[DFT (r2SCAN)] Cr6WO12 (R-3): maximum on-site magnetic moment = 2.20 μB, μ_0M_s = 0.00 T, energy gain of the FM state over the most stable alternative spin configuration = -18.9 meV per magnetic atom
[DFT (r2SCAN)] RuBi3Sr2O12 (#12): maximum on-site magnetic moment = 1.44 μB, μ_0M_s = 0.00 T, energy gain of the FM state over the most stable alternative spin configuration = -78 meV per magnetic atom
[DFT (r2SCAN)] MnTi2Sc (#12): maximum on-site magnetic moment = 3.02 μB, μ_0M_s = 0.00 T, magnitude of the spin polarisation of the Fermi-level density of states = 0.00 %, energy gain of the FM state over the most stable alternative spin configuration = -5 meV per magnetic atom
[DFT (r2SCAN)] V2Ti2C7S8 (#143) (remark: the magnetic order is undecided): maximum on-site magnetic moment = 1.00 μB, μ_0M_s = 0.08 T, magnitude of the spin polarisation of the Fermi-level density of states = 22 %, energy gain of the FM state over the most stable alternative spin configuration = 0.0 meV per magnetic atom
[DFT (PBEsol)] Sc2V5Co6Sb7 (I-4m2) (remark: the magnetic order is undecided): maximum on-site magnetic moment = 1.15 μB, μ_0M_s = 0.12 T, magnitude of the spin polarisation of the Fermi-level density of states = 89 %, energy gain of the FM state over the most stable alternative spin configuration = 0.0 meV per magnetic atom
[DFT (r2SCAN)] Os6Fe12ScY5B12 (#166): maximum on-site magnetic moment = 2.19 μB, μ_0M_s = 0.00 T, magnitude of the spin polarisation of the Fermi-level density of states = 0.00 %, energy gain of the FM state over the most stable alternative spin configuration = -33 meV per magnetic atom
[DFT (r2SCAN)] OsTlO3 (#148): maximum on-site magnetic moment = 1.15 μB, μ_0M_s = 0.00 T, energy gain of the FM state over the most stable alternative spin configuration = -291 meV per magnetic atom
[r2SCAN+rVV10] MnNiS2 (#166): maximum on-site magnetic moment = 4.17 μB, μ_0M_s = 0.57 T, energy gain of the FM state over the most stable alternative spin configuration = -259 meV per magnetic atom
[DFT (r2SCAN)] tetragonal BiCoO3 (P4mm): maximum on-site magnetic moment = 2.62 μB, μ_0M_s = 0.00 T, energy gain of the FM state over the most stable alternative spin configuration = -188 meV per magnetic atom; vs measured: ordered moment 2.93 μB (tetragonal, for Co, 300 K)
[DFT (r2SCAN)] ZrMnO4 (#109): maximum on-site magnetic moment = 2.45 μB, μ_0M_s = 0.00 T, energy gain of the FM state over the most stable alternative spin configuration = -8 meV per magnetic atom
[DFT (r2SCAN)] Cr3Ni3Pd (Cmcm): maximum on-site magnetic moment = 2.80 μB, energy gain of the FM state over the most stable alternative spin configuration = -409 meV per magnetic atom
[r2SCAN+U] RuTi2GaSr4O12 (#12): maximum on-site magnetic moment = 1.50 μB, μ_0M_s = 0.00 T, energy gain of the FM state over the most stable alternative spin configuration = -44.1 meV per magnetic atom
[r2SCAN+U] NiCr3O6 (P21): maximum on-site magnetic moment = 2.44 μB, μ_0M_s = 0.69 T, energy gain of the FM state over the most stable alternative spin configuration = -26 meV per magnetic atom
[r2SCAN+U] CoBiBa2O5 (#28): maximum on-site magnetic moment = 2.96 μB, μ_0M_s = 0.00 T, energy gain of the FM state over the most stable alternative spin configuration = -6 meV per magnetic atom
[r2SCAN+U] MoBO3 (R-3c): maximum on-site magnetic moment = 1.82 μB, μ_0M_s = 0.00 T, energy gain of the FM state over the most stable alternative spin configuration = -9 meV per magnetic atom
[DFT (r2SCAN)] Al3MnCa2 (#194): maximum on-site magnetic moment = 3.79 μB, μ_0M_s = 0.00 T, magnitude of the spin polarisation of the Fermi-level density of states = 0.00 %, energy gain of the FM state over the most stable alternative spin configuration = -10 meV per magnetic atom
[DFT (r2SCAN)] Sc3N (#148): maximum on-site magnetic moment = 0.25 μB, μ_0M_s = 0.00 T, magnitude of the spin polarisation of the Fermi-level density of states = 0.00 %, energy gain of the FM state over the most stable alternative spin configuration = -13 meV per magnetic atom
[DFT (r2SCAN)] AgLi2SiO4 (#7): maximum on-site magnetic moment = 0.22 μB, μ_0M_s = 0.00 T, energy gain of the FM state over the most stable alternative spin configuration = -71 meV per magnetic atom
[DFT (r2SCAN)] Cr4B (#63): maximum on-site magnetic moment = 2.42 μB, μ_0M_s = 0.00 T, magnitude of the spin polarisation of the Fermi-level density of states = 0.00 %
[DFT (r2SCAN)] BeY2Si2 (#25): maximum on-site magnetic moment = 0.13 μB, μ_0M_s = 0.02 T, magnitude of the spin polarisation of the Fermi-level density of states = 7 %, energy gain of the FM state over the most stable alternative spin configuration = 17 meV per magnetic atom
[r2SCAN+U+rVV10] Mn4CsNCl6 (#6): maximum on-site magnetic moment = 3.90 μB, μ_0M_s = 0.00 T, energy gain of the FM state over the most stable alternative spin configuration = -129 meV per magnetic atom
[DFT (r2SCAN)] Fe5ZrGe (#62): maximum on-site magnetic moment = 2.65 μB, μ_0M_s = 1.38 T, magnitude of the spin polarisation of the Fermi-level density of states = 20 %, energy gain of the FM state over the most stable alternative spin configuration = 67 meV per magnetic atom
[r2SCAN+U+rVV10] CrMnF7 (#5): maximum on-site magnetic moment = 2.40 μB, μ_0M_s = 0.00 T, energy gain of the FM state over the most stable alternative spin configuration = -2 meV per magnetic atom
[DFT (r2SCAN)] Co3C2 (Pnma): maximum on-site magnetic moment = 1.05 μB, μ_0M_s = 0.00 T, magnitude of the spin polarisation of the Fermi-level density of states = 0.00 %, energy gain of the FM state over the most stable alternative spin configuration = -19 meV per magnetic atom